Computed values

Q: What does r²SCAN+rVV10 give for the face-centered cubic Al(100)/tetragonal AgLaOS(001) interface, lattice match 2?
A: The shortest distance across is 2.62 Å and the interface dipole is 0.631 eV.

Task: estimate the r²SCAN+rVV10 result for Fm-3m Au(110) on Imma MgB7(010), fit 2.
Answer: shortest distance across 2.15 Å and interface dipole 1.02 eV

Q: What does a dielectric-dependent hybrid + SOC give for the Ca0.5Pb0.5TiO3/NaTaO3 heterojunction, strained to LaAlO3 (001)?
A: The hole barrier from the first layer into the second is 2.05 eV, the calculated first layer's gap is 2.05 eV and the calculated second layer's gap is 4.47 eV.

Q: What does r²SCAN with HSE06 band edges give for a Ru2Si/InAlAs2(110) stack (remark: this method failed a lab check: a barrier's change between two contacts on one III–V crystal; this method failed a lab check: a barrier's change between two nitrides or other such compounds on Si or Ge)?
A: The electron barrier is 0.312 eV and the hole barrier is 1.05 eV.

Task: estimate the r²SCAN+rVV10 result for the hexagonal Co(10-11)/hexagonal WC(10-11) interface, lattice match 4.
Answer: work of separation 4.69 J/m², shortest distance across 2.03 Å and contact potential 0.615 eV

Task: estimate the r²SCAN+rVV10 with HSE06 band edges result for the cubic CuBr(110)/half-Heusler YPtSb(110) heterojunction.
Answer: valence offset (film less substrate) -0.998 eV and conduction offset (film less substrate) 0.547 eV

Q: What does r²SCAN+rVV10 give for P6/mmm ZrB2(10-11) on I-43d Th3P4(110) (remark: this method failed a lab check: work of separation)?
A: The work of separation is 2.38 J/m².

Task: estimate the r²SCAN+rVV10 with HSE06 band edges result for the hexagonal WSe2(0001)/hexagonal BaAgSb(0001) heterojunction.
Answer: valence offset (film less substrate) -1.35 eV and conduction offset (film less substrate) -0.285 eV